First-principles data

a-HfO₂ (6.7 OH/nm²), surface Hf atom (bonded to 6 O, and to C of the adsorbate; 3.8 Å below the adsorbate-free surface's top heavy atom) beside intact adsorbed CF2, surface coverage 0.84 nm⁻²; PBEsol ΔSCF on r2SCAN+rVV10 geometries (remark: its lab check passed, but had no case like this; one small patch, and a learned potential made the glass; partly dissociated, with a bond stretched by over 18%; at best metastable, as a reacted form is lower; a bond of the surface opens; less sure for a transition metal in a compound); Hf 4f7/2 BE shift from the substrate signal -0.02 eV